| Formula | Space group | Theory | High-frequency dielectric constant ε_∞ | Ionic dielectric constant | n | Birefringence Δn | sub-bandgap reflectance | Electronic polarizability [Å³ per formula unit] |
|---|---|---|---|---|---|---|---|---|
| T′-neodymium copper oxide | I4/mmm, No. 139 | r2SCAN and HSE06 | 4.72 | 11.6 | 2.17 | 0.268 | 0.136 | 12.6 |